Calculated properties

According to r²SCAN+rVV10, the reaction O-H* + O-SnMe3* → (O)2SnMe2* + CH4 (later ligand exchange; following O-H* + SnMe4 → O-SnMe3* + CH4; the grafted Sn is bonded to one O of the surface) on amorphous SiO2 with 4.1 OH per nm² (1.45 nm² cell) (remark: one patch of a glass that a learned potential made) has a vacuum-aligned highest occupied eigenvalue of the initial slab of -7.11 eV, a vacuum-referenced LUMO level of the slab prior to the reaction of -1.56 eV and an outward dipole change Δμ per cell (TS − initial surface) of 0.07 e Å.